Calculated properties

Crystal, Space group, System, Method, Remark, Volume [Å³/atom]
CuFeSr2O6, R-3, -, MACE-MPA-0 (machine-learned potential), doubtful, 12.0
N2H8AtCl, F-43m, P = 1.5 GPa, r²SCAN, -, 11.4
AlInSc2N4, R3m, -, r²SCAN, -, 11.0
CoIr3Sb4Te4, R3, -, GGA-PBEsol, -, 21.3